Formula	Symmetry	Functional	Electron density of states mass [m_e]	Effective density of conduction states at 300 K [per cm³]	Distance to the next conduction band [eV]	Hole mass [m_e]	Hole density of states mass [m_e]	Effective density of valence states at 300 K [per cm³]
C20H15AuN2Sn	#15	r2SCAN+rVV10	8.4	6.1e+20	0.00	6.4	7.9	5.6e+20
(N2H5)2(C6O4Cl2)	#14	r2SCAN+rVV10	12	9.8e+20	0.00	8.3	11	9.6e+20
RbTlSiSeS2	#12	r2SCAN+rVV10	1.8	5.9e+19	0.76	1.0	3.5	1.7e+20
CdGa2I6	#146	r2SCAN+rVV10	0.47	8.1e+18	0.70	1.4	2.7	1.1e+20